At the r2SCAN level, BaCa2MgPt in P4/mmm shows an EFG tensor eigenvalue Vzz for Ca of -5.75 ×10²¹ V/m², an EFG asymmetry (Ca) of 0.01, a magnitude of e²qQ/h at the Ca site of 5.67 MHz and a highest ν_NQR(Ca) of 1.21 MHz.
According to r2SCAN+rVV10 with HSE06 band edges, monoclinic Ga2S3(010) with a trigonal HfS2(0001) overlayer has a valence band discontinuity ΔEv (positive if higher in HfS2) of 0.19 eV and a conduction band discontinuity ΔEc (positive if higher in HfS2) of -0.94 eV.
According to r2SCAN+rVV10, NH4F·NH3 in Pca21 has a per-axis rms displacement of N atoms from equilibrium at 0 K of 0.086 Å, a per-axis rms displacement of H atoms from equilibrium at 0 K of 0.146 Å and a per-axis rms displacement of F atoms from equilibrium at 0 K of 0.080 Å.
At the r2SCAN level, FeGe on Ge(111) shows an interface energy per unit area of 0.91 J/m².